Computed values

orthorhombic K2Pt8Ge (Amm2, No. 38) by DFT-PBEsol => K0 147 GPa
triclinic GeB4O7 (P-1, No. 2) by DFT-r2SCAN => K0 18 GPa
cubic Na6O(SO4)2 (Fm-3m, No. 225) by DFT-PBEsol => K0 44 GPa
rhombohedral Cu4GeSe4 (R3m, No. 160) by DFT-r2SCAN => K0 54 GPa
Sr2BeSi (P63/mmc) by r2SCAN+rVV10 => K0 31 GPa
orthorhombic SrGaThTaN3 (Cmcm, No. 63) by DFT-r2SCAN => K0 125 GPa
Lu2Mg2O5 (Cmcm) by DFT-r2SCAN => K0 155 GPa
hexagonal Hf2ZrTiWC5 (P6_3mc, No. 186) by DFT-r2SCAN => K0 272 GPa